Simulation summary

At the DFT-PBEsol level, CrSnO3 in R3, no. 146 (remark: not the ground state) shows a cell volume per atom of 11.0 Å³ per atom. At the DFT-PBE level, HfMo2N3 in C2/m, no. 12 (C2/m atomic arrangement with 33% mixed pairs) shows a cell volume per atom of 10.7 Å³ per atom.